Calculated properties

## amorphous Ga-Zn oxide (Ga:Zn = 5:1), Ga atom (bonded to 4 O; 3.43 Å from the defect) at an O vacancy holding two H (charge +2; as one H on metal and a hydroxyl; the missing O was bonded to 3 Ga; nearest metals Ga at 1.8 Å, Ga at 1.8 Å, Ga at 2.5 Å, Ga at 3.3 Å and Ga at 3.4 Å)
HSE06 on r²SCAN geometries results
remark: such values missed their lab check; a learned potential made the glass; the sign means little, as η is near 1
quadrupole coupling C_Q of ⁷¹Ga: 17.2 MHz

## O vacancy in the interfacial region of orthorhombic HfO2(100) on amorphous SiO2, 1.8 Å on the HfO2 (orthorhombic) side of interface 1, site bonded to 3 hafnium atoms
r²SCAN results
remark: one site in one model; a metastable level in HSE06; the defect moves or rebonds away from this site; the same calculation in HSE06 missed its lab check
transition level above valence band of orthorhombic HfO2 (+2/-2): 4.17 eV

## amorphous ternary oxide containing gallium and zinc in a mole ratio of 1 to 2, O atom (bonded to 1 Ga and 2 Zn at 1.81 to 1.95 Å), pristine, quenched model 5
r²SCAN with semicore states results
remark: such values missed their lab check; a learned potential made the glass
quadrupole coupling C_Q of ¹⁷O: 4.36 MHz

## Si2Ti (Fddd), vacancy-assisted Y migration, replacing titanium, with a titanium-site vacancy as its partner, axes labelled in order of increasing length a, b, c
r²SCAN results
remark: not checked against measurements; an upper bound; activation energies built on it missed their lab check
migration barrier (along [10-1]): 3.58 eV
upper bound on the migration barrier (in all three dimensions): 3.78 eV
top of the highest hop in which the guest moves (above the lowest guest-vacancy pair): 3.19 eV

## monoclinic HfO2 (P21/c), In on Hf's site next to Nb on Hf's site, in its lowest form at each charge
r²SCAN results
remark: not checked against measurements
relaxation volume (charge -1, Fermi level at the valence band top): 3.4 Å³
relaxation volume (charge -1, Fermi level at the conduction band bottom): 2.5 Å³

## near-interface P_In in the pseudomorphic In0.5Ga0.5As/InP(001) heterostructure, 3.8 Å from the interface 1 plane, in InP, coordinated to 4 P
TASK results
remark: one site in one model; the same calculation in HSE06 missed its lab check
transition level above valence band of In0.5Ga0.5As (+2/+1): 0.37 eV
transition level above valence band of In0.5Ga0.5As (+1/0): 0.49 eV

## hydrogen-terminated silicon (110) with one Si-H bond per top-layer atom, etch step Br2(g) → Br (held as an anion, near the surface but with no covalent bond to it) + Br (on a further Si and its neighbour Si), with the surface's Si-Si parted (the first reaction of Br2 near the Si-Si chain bond of (*Si)(*SiH)2SiBr), 1.25 nm² surface cell
HSE06-D3(BJ)//r²SCAN+rVV10 with a CCSD(T) cluster correction results
remark: not checked against measurements
adsorption energy before reaction (negative if bound): -0.34 eV
reaction energy (from the separated reactants to the product): 0.42 eV

## Ni3Sn4 (C2/m), Ni3Sn4-type structure, axes b < c < a, β = 105°, in shear on (001) along [010], other stresses relaxed
RPBE results
remark: the same calculation in r2SCAN missed its lab check
ideal shear strength (first peak of the true stress): 7.29 GPa

## zinc-blende AsGa, Sn substitutional on Ga adjacent to a Zn substitutional on Ga, lowest-energy configuration for each charge state
r²SCAN results
relaxation volume (charge 0): 10.2 Å³
slope of the formation energy with tensile biaxial strain in the (001) plane (charge 0, minimum over orientations): -54 meV/%
slope of the formation energy with tensile biaxial strain in the (001) plane (charge 0, maximum over orientations): -52 meV/%
slope of the formation energy with tensile strain under uniaxial stress along [110] (charge 0, minimum over orientations): -27 meV/%
slope of the formation energy with tensile strain under uniaxial stress along [110] (charge 0, maximum over orientations): -26 meV/%

## alpha-quartz O2Si (P3221), N substitutional on O adjacent to an interstitial F atom, M_tot = 1 μ_B at q = -1, M_tot = 0 μ_B at q = -2
DD-r²SCAN results
remark: it has rearranged away from the named sites; the pair isn't bound at some charges; such values missed their lab check
vertical emission energy if radiative (electron capture at charge -1): 1.39 eV
vertical photoionization energy (electron release from charge -2): 5.60 eV
vertical emission energy if radiative (hole capture at charge -2): 4.99 eV
vertical photoionization energy (hole release from charge -1): 9.19 eV

## W vacancy near the interface of amorphous HfO2 on monolayer WSe2, 3.2 Å into the monolayer WSe2 from interface 1, at a site bonded to 6 Se, Fermi level at the VBM of monolayer WSe2, against bcc W
HSE06+D3(BJ) results
remark: one site in one model; a hybrid's energy for a metal is a doubtful reference; not checked against measurements
formation energy (charge -1): 6.18 eV

## Ga_Al defect near the Al2O3-on-GaN(0001) interface, depth 4.9 Å in a-Al2O3 from interface 2 with the N face (000-1) of GaN, site with 5 O neighbours
HSE results
remark: one site in one model
net spin moment (charge state -2): 0.00 μB
length of the Ga atom's shortest bond, to O (charge state -2): 1.901 Å
intrinsic atomic orbital (IAO) charge of the Ga atom (charge state -2): 0.60 e

## amorphous Ga2O3, Ga atom (bonded to 5 O; 3.36 Å from the defect) at interstitial H (charge -1; as a hydroxyl; nearest metals Ga at 2.5 Å, Ga at 2.5 Å, Ga at 2.8 Å, Ga at 2.9 Å and Ga at 3.1 Å)
r²SCAN results
remark: not checked against measurements; a learned potential made the glass; metals trap two of the electrons; without the cell's charged background, about 0.2 eV higher per unit of positive charge; with the core hole its sign may differ
initial-state Ga 1s binding-energy shift (relative to its element's mean in the defect-free film): -0.13 eV
initial-state Ga 1s binding-energy shift (relative to the same atom without the defect): -0.40 eV

## anatase O2Ti (I41/amd), Al substitutional on Ti adjacent to an interstitial H atom, charge +1, spin 1/2, about Cs symmetry, nucleus: Ti with 6 O at 1.87 to 2.35 Å, 2.35 Å from the atom with the most spin
DD-PBE0 on HSE06 geometries results
remark: a lower, rearranged state exists
isotropic ⁴⁷Ti hyperfine coupling a: 1.28 MHz
axial ⁴⁷Ti hyperfine coupling b (A∥ = a + 2b): -0.03 MHz
quadrupole coupling eQVzz/h of ⁴⁷Ti: 33.3 MHz
net spin on the atom (in its Voronoi cell): -0.008 electrons

## gaseous CoCp(CO)(SMe2), name: carbonyl(cyclopentadienyl)(dimethyl sulfide)cobalt
ωB97M-V//ωB97X-D3(BJ) results
remark: not checked against measurements; spin-contaminated
anion vertical detachment energy (the anion is in loosely held pieces): 1.51 eV

## the reaction SiH3OC(CF3)(CHC(CF3)(O))* → hfac* + SiH3* on Ir(111), hfac: hexafluoroacetylacetonate
harmonic transition-state theory on optB88-vdW//rev-vdW-DF2 results
remark: the same calculation in rev-vdW-DF2 missed its lab check on barriers; the path may rise further; it probably has a faster way to split; only an estimate, as no saddle converged; further bonds break past the saddle
log10 of the forward rate constant in s⁻¹ (200 °C): 10.8
log10 of the forward rate constant in s⁻¹ (300 °C): 11.1
log10 of the forward rate constant in s⁻¹ (400 °C): 11.2
log10 of the backward rate constant in s⁻¹ (300 °C, per site at unit coverages): -3.5
log10 of the reaction probability per collision from the gas (300 °C): -4.3

## polar orthorhombic (space group No. 29) HfO2 co-substituted with La (12.5% of cation sites) and Si (6.25% of cation sites) plus compensating O-site vacancies (3.12% of O sites), stress-free boundary conditions, one quasirandom Hf26La4Si2O62 simulation cell, whole-cell polarization switching that swaps polar and spacer layers
r²SCAN+rVV10 results
remark: not checked against measurements
energy of the reversed state relative to the start, with the dopants left in place: 52.3 meV per formula unit
spontaneous polarization (half the charge switched along c): 38.8 μC/cm²

## α-Al2O3 (R-3c), C on Al's site next to Mg on Al's site, charge +1, spin 1/2, about C1 symmetry, nucleus: Al with 6 O at 1.82 to 1.99 Å, 1.82 Å from the atom with the most spin
HSE results
remark: the isotropic part lacks core polarization
isotropic ²⁷Al hyperfine coupling a: -27.5 MHz
axial ²⁷Al hyperfine coupling b (A∥ = a + 2b): 1.39 MHz

## SnF4(001) surface, ligand transfer F* + HCl → Cl* + HF, which hands Cl to a top Sn atom (originally bonded to 6 F), 1.65 nm² surface cell
rev-vdW-DF2//r²SCAN+rVV10 results
remark: not checked against measurements
adsorption energy before reaction (negative if bound): -0.18 eV
reaction energy (from the separated reactants to the separated products): -0.33 eV

## R3m phase of InGaZnO4 with zirconium impurities occupying 4% of the zinc lattice sites (4.9×10²⁰ per cm³), periodically doped crystal, Ga and Zn segregated by layer, neutral dopants, cell held at the pristine r2SCAN size and shape, no spin-orbit interaction
r²SCAN results
remark: the same calculation in HSE06 missed its lab check
calculated change in the band gap (undoped host with as many electrons in jellium): -0.002 eV
rise of the absorption edge (undoped host with as many electrons in jellium): 1.145 eV
optical effective mass (undoped host with as many electrons in jellium): 0.413 m_e
unscreened plasma energy (undoped host with as many electrons in jellium): 1.81 eV

## fivefold site of GaF3(01-12), reaction Ga* + 3 F* + en(g) → Ga vacancy + GaF3(en)(g) (en = ethylenediamine) at a top Ga atom (originally bonded to 5 F), 2.01 nm² surface cell
ωB97M-V//r²SCAN+rVV10 results
remark: not checked against measurements
overall reaction energy per atom removed: 2.49 eV

## β-Si3N4(10-10) (4.5 NH2/nm², 4.5 NH/nm²) after uptake of 1.5 HCl/nm², 1.32 nm² surface cell
rev-vdW-DF2//r²SCAN+rVV10 results
shift of the vacuum level from the unmodified surface (against the potential deep in the slab): 0.86 eV

## amorphous In-Ga oxide (In:Ga = 1:1), Ga atom (neighbours O at 1.82, 1.83 and 1.86 Å; H at 1.60 Å; nearest metal Ga at 3.13 Å; 1.6 Å from the defect) at an O vacancy with one H 2.1 Å away (charge -1; as H on metal; the missing O was bonded to 3 Ga; the metals nearest to the vacant site are Ga at 1.7 Å, In at 1.7 Å, Ga at 2.7 Å, Ga at 3.3 Å and Ga at 3.4 Å)
r²SCAN ΔSCF results
remark: not checked against measurements; a learned potential made the glass; metals trap two of the electrons, and in HSE06 such forms are almost never as stable as charge +1; includes a lasting rearrangement of the glass; without the cell's charged background, about 0.2 eV higher per unit of positive charge
core-level Ga 2p binding-energy shift (relative to its element's mean in the defect-free film): -0.30 eV

## one N atom on free-standing monolayer 1H-MoS2 with O in place of one S of the upper face
RPBE-D3(0) on r²SCAN+rVV10 geometries results
remark: barely checked against measurements
binding energy (at its deepest site, against the free atom, positive if bound): 1.39 eV